Simulation summary

NbLaSrO4 (I4mm) by r2SCAN+rVV10 => density ρ 6.24 g/cm³, formation energy with respect to competing phases 172 meV per atom, cohesive energy E_c 6.55 eV atom⁻¹, DOS at the Fermi level 0.22 per eV per atom
Mg2In3N2 (I4/mmm) by r2SCAN+rVV10 => density ρ 5.12 g/cm³, cohesive energy E_c 3.41 eV atom⁻¹, DOS at the Fermi level 0.216 per eV per atom
HgTh2 (I4/mcm) by r2SCAN => density ρ 12.41 g/cm³, formation energy with respect to competing phases -16 meV per atom, cohesive energy E_c 4.32 eV atom⁻¹, DOS at the Fermi level 1.05 per eV per atom
GaZnSbTe (R3m) by r2SCAN+rVV10 => density ρ 5.54 g/cm³, cohesive energy E_c 2.71 eV atom⁻¹, DOS at the Fermi level 0.107 per eV per atom
SrZrN2 (P4/nmm) by r2SCAN+rVV10 => density ρ 5.09 g/cm³, cohesive energy E_c 6.00 eV atom⁻¹
Mo3Na2As3 (P-6m2) by r2SCAN+rVV10 => density ρ 5.58 g/cm³, formation energy with respect to competing phases 43 meV per atom, cohesive energy E_c 4.03 eV atom⁻¹, DOS at the Fermi level 0.42 per eV per atom
Al5NiZr (P4/mmm) by PBEsol => density ρ 4.23 g/cm³, DOS at the Fermi level 0.37 per eV per atom
Li2PbGeS4 (I-42m) by r2SCAN => density ρ 4.18 g/cm³, formation energy with respect to competing phases -14 meV per atom, cohesive energy E_c 3.66 eV atom⁻¹; vs experiment: density 4.244 g/cm³ (tetragonal, 173 K, calculated from X-ray cell)
ReBiCs2O6 (C2/c) by r2SCAN => density ρ 5.43 g/cm³, formation energy with respect to competing phases 45 meV per atom, cohesive energy E_c 4.61 eV atom⁻¹
YTeBr (Pmmn) by r2SCAN+D4 => density ρ 4.66 g/cm³, formation energy with respect to competing phases 18 meV per atom
ZnV2B2 (Cmmm) by r2SCAN => density ρ 6.28 g/cm³, cohesive energy E_c 5.19 eV atom⁻¹, DOS at the Fermi level 0.556 per eV per atom
Ta3TiS8 (P-3m1) by r2SCAN => density ρ 5.74 g/cm³, formation energy with respect to competing phases 8 meV per atom, cohesive energy E_c 5.62 eV atom⁻¹, DOS at the Fermi level 0.46 per eV per atom
calcium metaphosphate (CaP2O6) (I41cd), spin-paired calculation by r2SCAN => density ρ 2.54 g/cm³, cohesive energy E_c 5.56 eV atom⁻¹; vs experiment: CaP2O6 (tetragonal): density 2.82 g/cm³
Ta4ScC3 (R-3m) by PBEsol => density ρ 12.59 g/cm³, DOS at the Fermi level 0.33 per eV per atom
KRbAsP2 (Fmmm) by r2SCAN+rVV10 => density ρ 2.81 g/cm³, formation energy with respect to competing phases 17 meV per atom, cohesive energy E_c 2.92 eV atom⁻¹
NiSc6Cl10 (P-1) by r2SCAN+rVV10 => density ρ 2.95 g/cm³, formation energy with respect to competing phases -6 meV per atom, cohesive energy E_c 4.67 eV atom⁻¹
MgCaNa2F6 (P21/c) by r2SCAN => density ρ 2.96 g/cm³, formation energy with respect to competing phases 41 meV per atom, cohesive energy E_c 4.70 eV atom⁻¹
InCuSiTe4 (I-4) by r2SCAN+rVV10 => density ρ 5.67 g/cm³, cohesive energy E_c 3.31 eV atom⁻¹
tetragonal lanthanum niobate by r2SCAN => density ρ 5.78 g/cm³, formation energy with respect to competing phases -83 meV per atom, cohesive energy E_c 7.05 eV atom⁻¹; vs experiment: LaNbO4 (monoclinic, C2/c): density 5.906 g/cm³ (powder, X-ray density, XRD unit cell)
ScAgSe2 (P3m1) by r2SCAN+rVV10 => density ρ 5.50 g/cm³, formation energy with respect to competing phases 38 meV per atom, cohesive energy E_c 4.44 eV atom⁻¹; vs experiment: ScAgSe2 (orthorhombic, AgErSe2 type, P212121): density 5.33 g/cm³ (X-ray density)
ScBe4P4 (P-3m1) by r2SCAN => density ρ 2.57 g/cm³, formation energy with respect to competing phases 76 meV per atom, cohesive energy E_c 4.22 eV atom⁻¹, DOS at the Fermi level 0.20 per eV per atom
potassium hexafluoroaurate (KAuF6) (R-3) by r2SCAN => density ρ 4.98 g/cm³, formation energy with respect to competing phases -124 meV per atom, cohesive energy E_c 2.89 eV atom⁻¹
HgAs2 (P-3m1) by r2SCAN+D4 => density ρ 7.09 g/cm³
MgCa2Li6O6 (R-3) by r2SCAN => density ρ 2.74 g/cm³, formation energy with respect to competing phases 52 meV per atom, cohesive energy E_c 4.55 eV atom⁻¹
niobium dioxyfluoride (NbO2F) (Cc) by r2SCAN+rVV10 => density ρ 4.31 g/cm³, formation energy with respect to competing phases 98 meV per atom, cohesive energy E_c 6.30 eV atom⁻¹; vs experiment: NbO2F (cubic, Pm-3m): density 4 g/cm³ (298 K)
SrAs (P-6m2) by PBEsol => density ρ 4.52 g/cm³, DOS at the Fermi level 0.04 per eV per atom
LuNiSi (Pnma) by r2SCAN => density ρ 9.11 g/cm³, formation energy with respect to competing phases -36 meV per atom, cohesive energy E_c 5.42 eV atom⁻¹, DOS at the Fermi level 0.46 per eV per atom
indium oxyiodide (InOI) (Pmmn) by optB86b-vdW => density ρ 5.83 g/cm³, formation energy with respect to competing phases 33 meV per atom
NaYC2N4 (R-3m) by r2SCAN => density ρ 2.79 g/cm³, formation energy with respect to competing phases 83 meV per atom, cohesive energy E_c 5.73 eV atom⁻¹
CoLaSiH (P4/nmm) by r2SCAN+rVV10 => density ρ 6.02 g/cm³, formation energy with respect to competing phases -12 meV per atom, cohesive energy E_c 4.80 eV atom⁻¹, DOS at the Fermi level 0.47 per eV per atom
AgPd2Ra2 (Immm) by r2SCAN => density ρ 9.00 g/cm³, cohesive energy E_c 3.20 eV atom⁻¹, DOS at the Fermi level 0.357 per eV per atom
SnNaSbTe3 (P3m1) by r2SCAN+rVV10 => density ρ 5.68 g/cm³, formation energy with respect to competing phases 0 meV per atom, cohesive energy E_c 2.93 eV atom⁻¹